First-principles data

NaLiAl3SbTe4 [P1, triclinic] was studied in HSE06, where its HSE06 I_IR of the most intense line equals 477 km/mol per formula unit, its summed intensity of all IR-active modes per unit volume with the HSE06 hybrid functional equals 9.62 km/mol per Å³, its HSE06-calculated ratio of the strongest infrared line's strength to the summed strength of all lines equals 16 % and its frequency of the highest optical mode at Γ calculated with the HSE06 hybrid functional, neglecting LO–TO splitting equals 338 cm^-1.
Within HSE06, Mg3(BO3)2 [Pnnm, orthorhombic] is found to have a HSE06 I_IR of the most intense line of 1914 km/mol per formula unit, a summed intensity of all IR-active modes per unit volume with the HSE06 hybrid functional of 75.64 km/mol per Å³, a HSE06-calculated ratio of the strongest infrared line's strength to the summed strength of all lines of 25 % and a frequency of the highest optical mode at Γ calculated with the HSE06 hybrid functional, neglecting LO–TO splitting of 1349 cm^-1.